Q: What does GGA-PBE give for M'-YTaO4 (P2/c) (+1% uniaxial strain along [010], other dimensions held)?
A: The E_strain is 0.364 meV atom⁻¹ and the uniaxial stress (tension positive) is 1.291 GPa.

Q: What does PET-OMAD-S (machine-learned potential) give for ordered Sc0.6Al0.4N (C2/m, #12) (-1.5% biaxial strain parallel to (100))?
A: The E_strain is 6.907 meV atom⁻¹ and the average in-plane stress (tensile positive) is -7.484 GPa.

Task: estimate the PET-OMAD-S (machine-learned potential) result for cubic lead(II) fluoride (-1.2% biaxial strain parallel to (001)).
Answer: E_strain 1.372 meV atom⁻¹ and average in-plane stress (tensile positive) -1.108 GPa

Q: What does SevenNet-l3i5 (machine-learned potential) give for cesium chloroplatinate (Fm-3m, #225) (-0.75% strain applied along the [001] axis)?
A: The E_strain is 0.051 meV atom⁻¹ and the uniaxial stress (tension positive) is -0.066 GPa.

Task: estimate the r²SCAN+D3(BJ) result for 2H-SnS2 (P-3m1) (-1.2% biaxial strain in the (0001) plane).
Answer: E_strain 3.611 meV atom⁻¹ and average in-plane stress (tensile positive) -2.063 GPa

Q: What does PBE+D3(BJ) give for Al4P2BiSb (Pmm2, #25) (+1.2% strain applied along the [010] axis)?
A: The E_strain is 1.071 meV atom⁻¹ and the uniaxial stress (tension positive) is 1.116 GPa.

Q: What does PET-OMAD-S (machine-learned potential) give for Pb2Nb2O7 (Fd-3m) (-1.6% biaxial strain in the (001) plane)?
A: The E_strain is 5.224 meV atom⁻¹ and the average in-plane stress (tensile positive) is -3.860 GPa.

Q: What does GGA-PBEsol give for Be2C (Fm-3m) (+2.4% biaxial strain in the (110) plane)?
A: The E_strain is 12.44 meV atom⁻¹ and the average in-plane stress (tensile positive) is 11.86 GPa.

Q: What does PET-OMAD-S (machine-learned potential) give for SnTiBa2O6 (P4mm, #99) (-1% biaxial strain parallel to (001))?
A: The E_strain is 2.608 meV atom⁻¹ and the average in-plane stress (tensile positive) is -3.159 GPa.

Task: estimate the GGA-PBEsol result for zincblende Si0.5Ge0.5 (F-43m, #216) (+1.5% biaxial strain parallel to (001)).
Answer: E_strain 4.242 meV atom⁻¹ and average in-plane stress (tensile positive) 2.151 GPa

Task: estimate the vdW-DF result for Zr2PbBaO6 (Pmm2, #25) (+1.5% biaxial strain parallel to (001)).
Answer: E_strain 5.600 meV atom⁻¹ and average in-plane stress (tensile positive) 3.636 GPa

Task: estimate the PBE+D3(BJ) result for ordered W0.25Mo0.75S2 (P-6m2, #187) (+1.5% strain applied along the [11-20] axis).
Answer: E_strain 2.447 meV atom⁻¹ and uniaxial stress (tension positive) 3.143 GPa